Calculated properties

ωB97M-V//r²SCAN+rVV10 with a CCSD(T) cluster correction gives the etch step (*O)2SiF(OH) + HF(g) → (*O)SiF2(OH) + *OH (HF breaking the Si-O back bond) on hydroxylated α-quartz SiO2(0001) surface with a geminal silanol density of 9.7 OH/nm² (periodic surface cell, 1.44 nm² in area) (remark: not checked against measurements) an adsorption energy before reaction (negative if bound) of -0.46 eV and a reaction energy (from the separated reactants to the product) of -0.03 eV.
r²SCAN+rVV10 predicts that C impurity at the coincidence-matched Cu(111)/bilayer-graphene heterointerface (a single solute atom per 0.66 nm², 12:13 in-plane cell ratio, misoriented by 16.1°, graphene strained -1.5%/-1.5%) (remark: not checked against measurements; an idealized interface, with no sites tried inside the graphene) has a segregation energy from an interstitial site in bulk Cu (negative if bound) (most stable site) of -0.25 eV.
r2SCAN meta-GGA gives a H(i) center in 2H-moly disulfide in P6_3/mmc (2H polytype, experimental lattice constants, charge state -1) (remark: such values missed their lab check, which had only other elements) an initial-state S 2p binding-energy shift from the perfect crystal (one atom 1.4 Å from the defect's centre) of -0.09 eV, an initial-state S 2p binding-energy shift from the perfect crystal (mean over 2 atoms 2.4 Å from the defect's centre) of -0.29 eV, an initial-state S 2p binding-energy shift from the perfect crystal (mean over 2 atoms 2.6 Å from the defect's centre) of -0.15 eV, an initial-state Mo 3d binding-energy shift from the perfect crystal (mean over 2 atoms 3.0 Å from the defect's centre) of -0.46 eV, an initial-state S 2p binding-energy shift from the perfect crystal (one atom 3.1 Å from the defect's centre) of -0.14 eV and an initial-state Mo 3d binding-energy shift from the perfect crystal (one atom 3.5 Å from the defect's centre) of -0.32 eV.
RPA@PBEsol//r²SCAN+rVV10 predicts that atomic O adsorbed on bare NiSi(010), in the setting Pnma, whose b is the shortest axis (coverage 0.89 per nm²) (remark: not checked against measurements; the thin slab distorts; the surface is metastable, as it has a lower form; a bond of the surface opens) has an adsorption energy (negative if bound) of -5.90 eV.
optB86b-vdW on r²SCAN geometries predicts that Fe migration by the vacancy mechanism in RuAl in Pm-3m (on Al's site, paired with a vacancy of Al) (remark: not checked against measurements; the vacancy wasn't relaxed in its final electronic state) has a solute-vacancy binding energy (positive if they attract) of -0.05 eV.
r²SCAN+rVV10 predicts that the reaction Al* + 3 F* + 3 SiCl4(g) → AlCl3(g) + 3 SiFCl3(g) at the added Al atom (originally bonded to 5 F) on AlF3/α-AlF3(01-12) with one AlF3 unit added (periodic surface cell, 1.92 nm² in area) (remark: this method missed its lab check on which materials etch) has an overall reaction energy per atom removed of 2.55 eV.
r2SCAN meta-GGA gives S trapped at a vacancy of Co in CoAl in Pm-3m (S next to 8 Al and 6 Co) (remark: run without spin, though r2SCAN would give the crystal moments) a vibrational energy ħω of S in the fixed host (lowest of three modes) of 22 meV, a vibrational energy ħω of S in the fixed host (middle of three modes) of 22 meV and a vibrational energy ħω of S in the fixed host (highest of three modes) of 22 meV.
HSE06 ΔSCF on r²SCAN+rVV10 geometries gives an N atom (bonded to 2 C, and to Hf of the surface) of intact adsorbed imidazole on (-111)-oriented monoclinic HfO2 after surface hydroxylation (2.3 × 10¹⁴ terminal and 2.3 × 10¹⁴ bridging OH groups/cm²) (surface coverage 0.76 nm⁻²) (remark: its lab check passed, but had no case like this) a core-level N 1s binding energy (from the vacuum level of the adsorbate-free surface, calibrated to one measured line) of 405.15 eV.
ωB97M-V//ωB97X-D3(BJ) predicts that the gas-phase dissociative ionization e⁻ + Mo(O)MeCl → Mo(O)Me + Cl⁺ + 2 e⁻ (remark: not checked against measurements) has a thermochemical threshold energy at 0 K of 17.65 eV.
PBE0-D3(BJ) gives the gas-phase reaction SiHCl3 + NH3 → SiHCl2(NH2) + HCl (remark: not checked against measurements; the barrier from the reactants' complex may be much higher) an activation enthalpy at 298 K (one step, from separated reactants) of 44.1 kJ/mol and an activation entropy at 298 K and 1 bar (one step, from separated reactants) of -143 J/(mol K).
ωB97M-V//ωB97X-D3(BJ) predicts that gaseous As(OEt)⁻ (anion of: ethoxoarsenic) has a ground-state spin multiplicity of 2.
ωB97X-D3(BJ) gives the gas-phase oxidative addition Ir(C2H4)(acac) + H2O → IrH(C2H4)(acac)(OH) (acac: acetylacetonate) a Hirshfeld charge on the Ir in the first reactant of 0.18 e, a O-H distance (reacting bond in the second reactant) of 0.96 Å, a O-H Mayer bond order (reacting bond in the second reactant) of 1.00 and a Hirshfeld charge on the O in the second reactant of -0.33 e.
r2SCAN meta-GGA gives an O atom (bonded to 2 Ga and 1 Zn; 3.17 Å from the defect) (the lower in shift of 2 such) at an O vacancy (charge +2; the missing O was bonded to 1 In and 2 Ga; nearest metals In at 2.3 Å, Ga at 2.5 Å, Zn at 2.9 Å, Ga at 3.1 Å and Ga at 3.5 Å) in reduced-density amorphous InGaZnO4 (ρ = 5.53 g cm⁻³) (remark: not checked against measurements; a learned potential made the glass; without the cell's charged background, about 0.2 eV higher per unit of positive charge; with the core hole its sign may differ) an initial-state O 1s binding-energy shift (relative to its element's mean in the defect-free film) of 0.14 eV and an initial-state O 1s binding-energy shift (relative to the same atom without the defect) of -0.04 eV.
harmonic transition-state theory on r²SCAN+rVV10//rev-vdW-DF2 predicts that dissociation of adsorbed Si2H6 into 2 adsorbed SiH3 on Mo(110) at a F precoverage of 10.7 nm⁻² (slab area 1.12 × 10⁻¹⁴ cm² per cell) (remark: the same calculation in rev-vdW-DF2 missed its lab check on clean surfaces' barriers; the layer rearranges into a higher form than its reference, and a lower one may exist; an adsorbed state may be short-lived; it may split as it lands; the layer has a lower arrangement that the search missed; only an estimate, as no saddle converged; further bonds break past the saddle) has a log10 of the forward rate constant in s⁻¹ (200 °C) of 11.3, a log10 of the forward rate constant in s⁻¹ (300 °C) of 11.2 and a log10 of the forward rate constant in s⁻¹ (400 °C) of 11.2.
LAK on r²SCAN geometries gives SiGe (F-43m) with N on 3.7% of the Si sites (8.7×10²⁰ cm⁻³) (ordered alloy, periodic array of neutral dopants, at the undoped r2SCAN lattice, no spin-orbit coupling) (remark: not checked against measurements) a shift of the valence band edge on doping (aligned at the host's cores) of -0.048 eV, a spectral weight kept by the valence band edge of 94 %, a share of the valence band edge on N of 1.6 %, a shift of the conduction band edge on doping (aligned at the host's cores) of -0.020 eV, a spectral weight kept by the conduction band edge of 92 % and a share of the conduction band edge on N of 3.8 %.
CCSD(T)//PBE0-D3(BJ) predicts that the gas-phase reaction Ag(OMe) → Ag + OMe (remark: not checked against measurements) has a bond dissociation enthalpy at 298 K of 176.0 kJ/mol.
scalar-relativistic r²SCAN predicts that a single gas-phase pair of neutral Sc and Zr atoms (lowest electronic state found, positive when Zr carries the partial positive charge) has a dipole moment (0.25 Å apart) of 1.92 D, a dipole moment (0.3 Å apart) of 1.88 D, a dipole moment (0.35 Å apart) of -0.30 D, a dipole moment (0.4 Å apart) of -1.07 D, a dipole moment (0.45 Å apart) of -2.09 D and a dipole moment (0.5 Å apart) of 1.46 D.
r²SCAN with semicore states predicts that a Zn atom (bonded to 5 O at 1.92 to 2.17 Å) in amorphous InZnO_x (In/Zn = 1/3) (pristine, quenched model 3) (remark: such values missed their lab check; a learned potential made the glass) has a quadrupole coupling C_Q of ⁶⁷Zn of -10.1 MHz.
r²SCAN with a full core hole predicts that an O atom (neighbours In at 2.10 Å (which has 5 O), In at 2.21 Å (6 O), In at 2.21 Å (6 O); 2.48 Å from the defect) at an O vacancy (charge +2; the missing O was bonded to 3 In; nearest metals In at 2.5 Å, In at 2.7 Å, In at 2.8 Å, In at 2.9 Å and In at 3.6 Å) in amorphous In2O3 (1 eV broadening, energy scale calibrated to ZnO's measured peak) (remark: not checked against measurements; a learned potential made the glass) has a peak cross-section of the O K-edge absorption (1st of 3 peaks) of 0.92 Mb, a peak cross-section of the O K-edge absorption (2nd of 3 peaks) of 0.78 Mb and a peak cross-section of the O K-edge absorption (3rd of 3 peaks) of 0.41 Mb.
r²SCAN+rVV10 gives a single Mo adatom on Ta(110) with Pt in a quarter of its top layer (remark: the added element's arrangement is assumed) an energy change on exchange with a surface atom of -0.563 eV.
harmonic transition-state theory on optB88-vdW//rev-vdW-DF2 gives CHOH* → HCO* + H* on the Al-terminated Al3Ta(110) surface (remark: the same calculation in rev-vdW-DF2 missed its lab check on barriers; a lower minimum than the products' lies just after the saddle) a log10 of the backward rate constant in s⁻¹ (300 °C, per site at unit coverages) of 3.0.
RPBE-D3//r²SCAN+rVV10 gives AlMe2Cl adsorbed on AlN(0001), with OH on three in four of the top Al atoms and H2O on the rest (1.00 intact molecules per nm²) (remark: not checked against measurements; the slab has an unscreened polarization field; the surface is metastable, as it has a lower form) an adsorption energy (against half a free [AlMe2Cl]2 molecule) of -0.80 eV.
r²SCAN+rVV10 predicts that O adatom (on S face) on free-standing Janus 2H-MoSSe monolayer (remark: not checked against measurements) has a binding energy of the free neutral atom to the sheet (positive if bound) of 3.40 eV.
r2SCAN meta-GGA predicts that a Rh(Zn) center in zincite (zinc monoxide) (total magnetization (μB): 1 for q = +2, 2 for q = +1) (remark: from an extrapolated curve; such values missed their lab check) has a relaxation energy (charge +2, from the geometry of charge +1) of 0.68 eV and a Huang Rhys factor (charge +2, from the geometry of charge +1) of 20.
HSE06 on r²SCAN geometries predicts that an O atom (neighbours In at 2.09 Å (which has 5 O), In at 2.09 Å (5 O), In at 2.15 Å (6 O); 2.42 Å from the defect) at an O vacancy (charge +2; the missing O was bonded to 3 In and 1 Ga; nearest metals Ga at 2.0 Å, In at 2.3 Å, In at 2.5 Å, In at 2.7 Å and In at 3.3 Å) in amorphous InGaO_x (In/Ga = 1/1) (remark: such values missed their lab check; a learned potential made the glass) has a quadrupole coupling C_Q of ¹⁷O of 5.73 MHz and a field-gradient asymmetry η of 0.40.
transition-state theory on optB88-vdW//r²SCAN+rVV10 gives the reaction FC6H4NH2 → C6H5FN* + H* (by N-H scission) on amorphous Al2O3 with 7.2×10¹⁴ OH/cm² (1.11 nm² supercell, gas pressure 10 Pa) (remark: r2SCAN+rVV10 missed its lab check on sticking probabilities; one patch of a glass that a learned potential made; the slab has a lower form; with estimated vibrations) a log10 of the rate constant of the reaction from the adsorbed state in s⁻¹ (250 °C) of 2.3.
rev-vdW-DF2 predicts that the reaction Ru(CH3)F4* → RuF4* + CH3* on Ru(0001) (remark: this method puts whole depositions too far uphill) has a reaction energy (each species adsorbed separately) of -0.42 eV.
DFT-LDA predicts that Ge-doped t-ZrO2 (P42/nmc, 6.25% Ge on cation sites) (0% biaxial strain relative to the polar phase's (001) plane, lowest-energy orientation for this phase, one Zr30Ge2O64 SQS cell) (remark: not checked against measurements) has a mean optical permittivity of 5.46.
rev-vdW-DF2//r²SCAN+rVV10 predicts that the reaction [C2H5S]* + Ru(tmm)(CO)3 → [C2H5S]Ru(tmm)(CO)2* + CO (Ru(tmm)(CO)3 = tricarbonyl(trimethylenemethane)ruthenium) at a full inhibitor layer of ethanethiol (bound by EtSH → C2H5S* + ½ H2; 5.0 per nm²), less one molecule per cell, on bare (100) face of TiN (1.78 nm² of surface per supercell) (remark: not checked against measurements; the separated products may be too high) has a reaction energy (from the separated reactants to the separated products) of 0.51 eV.
ωB97M-V//ωB97X-D3(BJ) gives gaseous SnH(SiH3) (name: hydrido(silyl)tin) a ground-state spin multiplicity of 1.
r²SCAN+rVV10 predicts that polar orthorhombic (Pca21) Hf0.5Zr0.5O2 with Ge on 6.25% of the cation sites ((111)-oriented film at +2% biaxial strain, single Hf15Zr15Ge2O64 special quasirandom structure) (remark: not checked against measurements) has a lattice constant a of 5.331 Å, a lattice constant b of 5.051 Å and a lattice constant c of 5.073 Å.
ωB97X-D3(BJ) predicts that gaseous NiI (name: nickel monoiodide) has a Hirshfeld charge on the Ni atom of 0.27 e, a Hirshfeld charge on the I atom of -0.27 e, a Hirshfeld spin population on the Ni atom of 1.01 and a Hirshfeld spin population on the I atom of -0.01.